DFT results

- CrB-type BV, +0.75% biaxial strain parallel to (001): DFT-PBEsol density of electronic states g(E) within roughly 0.2 eV on either side of the Fermi level 0.315 states/eV per atom, mean magnitude of the group velocity on the Fermi surface 3.832 10⁵ m/s
- B$_{2}$Nb$_{2}$Ta (P4/mbm), +3% biaxial strain parallel to (001): revTPSS density of electronic states g(E) within roughly 0.2 eV on either side of the Fermi level 0.320 states/eV per atom
- CoFe$_{2}$Ni (P4/mmm), -0.75% biaxial strain parallel to (001): DFT-PBE density of electronic states g(E) within roughly 0.2 eV on either side of the Fermi level 1.240 states/eV per atom, mean magnitude of the group velocity on the Fermi surface 2.383 10⁵ m/s, near-E$_{F}$ spin polarization -74.53 %, maximum local spin moment 2.757 Bohr magnetons, energy relative to the unstrained structure 0.197 meV per atom, ⟨σ$_{∥}$⟩ (tension positive) -0.488 GPa
- C40 NbSi$_{2}$: DFT-PBE density of electronic states g(E) within roughly 0.2 eV on either side of the Fermi level 0.379 states/eV per atom
- hcp Tl, -1% biaxial strain parallel to (0001): DFT-PBE density of electronic states g(E) within roughly 0.2 eV on either side of the Fermi level 0.445 states/eV per atom, mean magnitude of the group velocity on the Fermi surface 10.77 10⁵ m/s, ⟨σ$_{∥}$⟩ (tension positive) -0.483 GPa
- Al$_{4}$Cu$_{2}$NiPt (Pmmm), -1% biaxial strain parallel to (001): DFT-PBE density of electronic states g(E) within roughly 0.2 eV on either side of the Fermi level 0.249 states/eV per atom, energy relative to the unstrained structure 0.748 meV per atom, ⟨σ$_{∥}$⟩ (tension positive) -0.946 GPa
- Ag$_{2}$AlBC$_{2}$ (P-6m2), in the Na$_{2}$AlBC$_{2}$ lattice: rev-vdW-DF2 density of electronic states g(E) within roughly 0.2 eV on either side of the Fermi level 0.248 states/eV per atom
- AlCuNi (I4mm), +1% biaxial strain parallel to (100): DFT-PBE density of electronic states g(E) within roughly 0.2 eV on either side of the Fermi level 0.469 states/eV per atom, mean magnitude of the group velocity on the Fermi surface 6.164 10⁵ m/s, energy relative to the unstrained structure 0.235 meV per atom, ⟨σ$_{∥}$⟩ (tension positive) 0.322 GPa
- CoLuMnSi$_{2}$ (I-4m2), in the PrCoMnSi$_{2}$ lattice: DFT-PBEsol density of electronic states g(E) within roughly 0.2 eV on either side of the Fermi level 0.821 states/eV per atom, near-E$_{F}$ spin polarization -45.40 %, maximum local spin moment 0.962 Bohr magnetons
- Li$_{3}$Pb (Fm-3m), in the Li$_{3}$Ga lattice: DFT-PBE density of electronic states g(E) within roughly 0.2 eV on either side of the Fermi level 0.286 states/eV per atom, mean magnitude of the group velocity on the Fermi surface 8.999 10⁵ m/s, Voigt–Reuss–Hill shear modulus 23.51 GPa, modulus of elasticity (Hill average) 60.22 GPa, elastic stiffness constant C$_{11}$ 58.89 GPa, elastic stiffness constant C$_{12}$ 39.24 GPa
- S$_{6}$Sn$_{2}$Ta (P-3m1), 3 GPa: LDA (VWN) density of electronic states g(E) within roughly 0.2 eV on either side of the Fermi level 0.225 states/eV per atom
- C$_{2}$Zr$_{3}$ (P6$_{3}$/mmc): DFT (LDA) density of electronic states g(E) within roughly 0.2 eV on either side of the Fermi level 0.219 states/eV per atom
- O$_{6}$ReW (P4/mmm), uniaxial strain ∥ [001]: +1%: DFT-PBEsol density of electronic states g(E) within roughly 0.2 eV on either side of the Fermi level 0.170 states/eV per atom, energy relative to the unstrained structure 2.366 meV per atom, uniaxial stress (+ tensile, − compressive) 6.058 GPa
- C$_{2}$MoTiV (R3m): PW91 density of electronic states g(E) within roughly 0.2 eV on either side of the Fermi level 0.419 states/eV per atom
- AuCuPdSn (F-43m), 5 GPa: DFT-PBEsol density of electronic states g(E) within roughly 0.2 eV on either side of the Fermi level 0.343 states/eV per atom, mean magnitude of the group velocity on the Fermi surface 9.685 10⁵ m/s
- NiAs-type SbTi, input structure in space group P63/mmc: DFT-r2SCAN density of electronic states g(E) within roughly 0.2 eV on either side of the Fermi level 0.838 states/eV per atom, mean magnitude of the group velocity on the Fermi surface 2.655 10⁵ m/s
- HfN$_{2}$Zr (C2/m): DFT-r2SCAN density of electronic states g(E) within roughly 0.2 eV on either side of the Fermi level 0.241 states/eV per atom
- SSeZr (R3m), in the MoSSe lattice: DFT-PBE density of electronic states g(E) within roughly 0.2 eV on either side of the Fermi level 0.716 states/eV per atom, mean magnitude of the group velocity on the Fermi surface 2.487 10⁵ m/s
- Ga2NP (R3m): DFT-PBE density of electronic states g(E) within roughly 0.2 eV on either side of the Fermi level 0.077 states/eV per atom
- C$_{4}$Nb$_{3}$Ti$_{3}$ (P3m1): DFT-r2SCAN density of electronic states g(E) within roughly 0.2 eV on either side of the Fermi level 0.652 states/eV per atom
- ScAl2As3 (P-6m2): DFT-r2SCAN density of electronic states g(E) within roughly 0.2 eV on either side of the Fermi level 0.170 states/eV per atom
- MnNiS$_{2}$ (R3m): rev-vdW-DF2 (remark: not the ground state) density of electronic states g(E) within roughly 0.2 eV on either side of the Fermi level 0.797 states/eV per atom, mean magnitude of the group velocity on the Fermi surface 2.572 10⁵ m/s, near-E$_{F}$ spin polarization 1.70 %, maximum local spin moment 2.370 Bohr magnetons
- C$_{2}$In$_{2}$La$_{3}$Zr$_{3}$ (P-4m2): DFT-r2SCAN density of electronic states g(E) within roughly 0.2 eV on either side of the Fermi level 0.522 states/eV per atom
- MoN$_{2}$W (P-6m2): DFT-r2SCAN density of electronic states g(E) within roughly 0.2 eV on either side of the Fermi level 0.427 states/eV per atom